Task: estimate the PBEsol result for CuCo3V2 (Amm2, no. 38).
Answer: net spin moment 0.18 μB per atom

Task: estimate the PBEsol result for AuUCsS3 (Cmcm, no. 63).
Answer: density of states within about 0.4 eV of the Fermi energy 0.963 states/eV per atom and spin polarisation of the electronic states near the Fermi level 98.30 %

Q: What does r2SCAN give for V5TaO12 (C2/m, no. 12)?
A: The enthalpy of formation is -2.77 eV/atom.

Task: estimate the GFN1-xTB (tight binding) result for SnIr7 (Fm-3m, no. 225) (+2.4% [110] uniaxial strain, lateral dimensions fixed).
Answer: strain energy per atom 10.88 meV per atom and σ_uniaxial (tensile > 0) 8.672 GPa

Task: estimate the MACE-MPA-0 (machine-learned potential) result for Cu3PdSr4 (Pmm2, no. 25).
Answer: enthalpy of formation -0.23 eV/atom

Q: What does mTASK give for Ir6CrTi (P4/mmm, no. 123)?
A: The net spin moment is 0.18 μB per atom.

Q: What does r2SCAN+D3(BJ) give for C2H3CuClN (P2_1/m, no. 11) (same cell size and shape as C2H3AuClN)?
A: The mean nearest-neighbour distance is 1.326 Å and the average distance from the Cu site to the atoms in its nearest-neighbour shell is 1.802 Å.

Q: What does MS1 give for KGdS2 (R-3m, no. 166) (remark: doubtful: it includes the strain energy of another functional's geometry)?
A: The enthalpy of formation is -1.99 eV/atom.